W2MoGe2Si4 in I4mm, #107, neutral antisite tungsten on the molybdenum sublattice, 36-atom cell by DFT (r2SCAN) → electronic DOS in a window of about ±0.4 eV centered on the Fermi energy 0.137 states/eV per atom
Ge5Si2C in Cmm2, #35 by hybrid DFT (HSE06) (remark: doubtful) → electronic DOS in a window of about ±0.4 eV centered on the Fermi energy 0.034 states/eV per atom
Mn3FeCoGe3 in P6322, #182 by rMS-RPBEl → electronic DOS in a window of about ±0.4 eV centered on the Fermi energy 0.647 states/eV per atom, spin polarization near EF -47.58 %, maximum site-projected spin moment 3.198 Bohr magnetons
MgSc2Zn in P4mm, #99, neutral interstitial nitrogen atom, 32-atom cell by mBEEF → electronic DOS in a window of about ±0.4 eV centered on the Fermi energy 0.834 states/eV per atom
CaMgIn in P31m, #157, neutral missing indium atom (next to 3 Ca and 6 Mg), 27-atom cell by DFT (r2SCAN) → electronic DOS in a window of about ±0.4 eV centered on the Fermi energy 0.516 states/eV per atom
Zr5Te4 in I4/m, #87, zirconium-site iron (12-fold site), 1 in 15 by DFT (r2SCAN) → electronic DOS in a window of about ±0.4 eV centered on the Fermi energy 0.564 states/eV per atom, spin polarization near EF -2.21 %, total magnetic moment per cell 2.027 Bohr magnetons, maximum site-projected spin moment 2.807 Bohr magnetons
Co5Ni2Ga in Amm2, #38, neutral antisite cobalt on the nickel sublattice (site 1 of 2), 32-atom cell by WC → electronic DOS in a window of about ±0.4 eV centered on the Fermi energy 1.073 states/eV per atom, spin polarization near EF -58.34 %, total magnetic moment per cell 35.35 Bohr magnetons, maximum site-projected spin moment 1.666 Bohr magnetons
In3N2As in P3m1, #156 by vdW-DF-cx → electronic DOS in a window of about ±0.4 eV centered on the Fermi energy 0.142 states/eV per atom
Ta3Ir5 in Cmmm by r2SCAN+SOC → electronic DOS in a window of about ±0.4 eV centered on the Fermi energy 0.635 states/eV per atom
Y5HfN6 in C2/m, #12 by HSE12s → electronic DOS in a window of about ±0.4 eV centered on the Fermi energy 0.112 states/eV per atom
Pb2TiNbO6 in P4/mmm, #123, lead-site bismuth, 1 in 8 by OFR2 → electronic DOS in a window of about ±0.4 eV centered on the Fermi energy 0.336 states/eV per atom
Sc2FeSiSn in C2/m, #12, neutral silicon self-interstitial, 30-atom cell by DFT (r2SCAN) → electronic DOS in a window of about ±0.4 eV centered on the Fermi energy 0.591 states/eV per atom
Ru3CoNi2Al6 in I4/mmm, neutral Al-on-Ru antisite (site 2 of 2), 24-atom cell by r2SCAN-L → electronic DOS in a window of about ±0.4 eV centered on the Fermi energy 0.362 states/eV per atom
Hf3Zr2C2N3 in Cm, #8, neutral missing zirconium atom (next to 3 C and 3 N), 30-atom cell by TM → electronic DOS in a window of about ±0.4 eV centered on the Fermi energy 0.212 states/eV per atom
Zr3Co8Ni in Cm, #8 by DFT (r2SCAN) → electronic DOS in a window of about ±0.4 eV centered on the Fermi energy 1.009 states/eV per atom, spin polarization near EF -48.23 %, maximum site-projected spin moment 1.762 Bohr magnetons
Sr2IrZn in R3m, #160, neutral antisite iridium on the zinc sublattice, 28-atom cell by DFT (LDA) → electronic DOS in a window of about ±0.4 eV centered on the Fermi energy 0.591 states/eV per atom
MoSi2-type Ti2Pd, palladium-site bismuth, 1 in 9 by r2SCAN+SOC → electronic DOS in a window of about ±0.4 eV centered on the Fermi energy 0.779 states/eV per atom
BaPt4In in F-43m, Eu substituting for Ba, 1 in 4 by hybrid DFT (HSE06) → electronic DOS in a window of about ±0.4 eV centered on the Fermi energy 0.319 states/eV per atom, spin polarization near EF 12.67 %, total magnetic moment per cell 6.935 Bohr magnetons, maximum site-projected spin moment 6.888 Bohr magnetons
Sc3FeC3 in Cmcm, #63 by GAM → electronic DOS in a window of about ±0.4 eV centered on the Fermi energy 0.571 states/eV per atom, spin polarization near EF 3.25 %, maximum site-projected spin moment 1.060 Bohr magnetons
Sc2Zr3Co2 in P-1, #2 by DFT (r2SCAN) → electronic DOS in a window of about ±0.4 eV centered on the Fermi energy 1.079 states/eV per atom
Ca2Ni4InSb3 in P-4m2, neutral Ca vacancy, 30-atom cell by DFT (LDA) → electronic DOS in a window of about ±0.4 eV centered on the Fermi energy 0.602 states/eV per atom
TaMo3Ge4Si4 in Pm, #6 by LAK → electronic DOS in a window of about ±0.4 eV centered on the Fermi energy 0.195 states/eV per atom
β-molybdenum diboride in R-3m, #166, boron-site sulfur (site 2 of 2), 1 in 16 by DFT (r2SCAN) → electronic DOS in a window of about ±0.4 eV centered on the Fermi energy 0.276 states/eV per atom
AlB2-type VB2 in P6/mmm, Ga substituting for B, 1 in 16 by DFT (LDA) → electronic DOS in a window of about ±0.4 eV centered on the Fermi energy 0.421 states/eV per atom
Sr3AuIn3Ge2 in P31m, #157, neutral antisite indium on the germanium sublattice, 27-atom cell by DFT (LDA) → electronic DOS in a window of about ±0.4 eV centered on the Fermi energy 0.334 states/eV per atom
Ta3WRu2 in Imma, #74 by HISS → electronic DOS in a window of about ±0.4 eV centered on the Fermi energy 0.360 states/eV per atom
Co3NiSi8 in C2/m by DFT (PBEsol) → electronic DOS in a window of about ±0.4 eV centered on the Fermi energy 0.275 states/eV per atom
Mg7Au2In in I4/mmm, #139 by AM05 → electronic DOS in a window of about ±0.4 eV centered on the Fermi energy 0.373 states/eV per atom
Hf3Zr3C2N4 in P3m1, #156 by rMS-RPBEl → electronic DOS in a window of about ±0.4 eV centered on the Fermi energy 0.259 states/eV per atom
MgFeIr2 in P4/mmm, #123 by MS-B86bl → electronic DOS in a window of about ±0.4 eV centered on the Fermi energy 0.765 states/eV per atom, maximum site-projected spin moment 2.440 Bohr magnetons
PdIn in Pm-3m, Cr substituting for Pd, 1 in 16 by DFT (LDA) → electronic DOS in a window of about ±0.4 eV centered on the Fermi energy 0.406 states/eV per atom, spin polarization near EF -7.31 %, maximum site-projected spin moment 3.248 Bohr magnetons
Ba2CuGa7 in Cmm2 by hybrid DFT (HSE06) (remark: doubtful) → electronic DOS in a window of about ±0.4 eV centered on the Fermi energy 0.295 states/eV per atom